First-principles data

At the PBE level, N_O (3-fold site) in ZnSnO₂ (Pm) (25% N-doped) shows an a of 3.391 angstrom, a lattice constant b of 3.525 angstrom, a unit-cell edge length c of 5.017 angstrom, a mean dopant-site bond length (CN = 3) of 2.087 angstrom and a relative change in volume per atom of -4.875 %.
According to PBEsol, Ga₅AlN₆ (Cm) has an a of 10.50 angstrom, a lattice constant b of 3.168 angstrom and a unit-cell edge length c of 8.952 angstrom.